Computed values

NbWS3Se, Br substituting for Se in a sheet, 1 in 6 by PBEsol (remark: doubtful) → work function 5.82 eV
AsFe4P3Se4 (space group P1, #1) by HSE06 → formation energy -0.06 eV per atom
AgLaOSe (100) surface (space group P4/nmm, #129), thickness t = 4.1 Å by HSE06 → computed band gap 2.01 eV
Ag2CaSe4Te (space group Imma, #74) by HSE06 (remark: doubtful: it includes the strain energy of another functional's geometry) → formation energy -0.52 eV per atom
orthorhombic Cu2GeSe3, Ga replacing Ge, substituted fraction x = 1/5 by r2SCAN+SOC → density of states within about 0.4 eV of the Fermi level 0.240 states/eV per atom
CsAlTe2 (space group C2/c), Se substituting for Te, 1 in 24 by PET-OMat-S (machine-learned potential) → substitution energy -0.64 eV
CoS3V (space group P2_1/m, #11) by HSE06 → computed band gap 0.00 eV
FeLaO6Ti2 (space group R3, #146), neutral Fe antisite on the La site, 40-site supercell by PBEsol → density of states within about 0.4 eV of the Fermi level 0.483 states/eV per atom, spin polarisation near the Fermi level -84.04 %, net spin moment of the cell 17 μB, largest spin moment on one atom 3.539 μB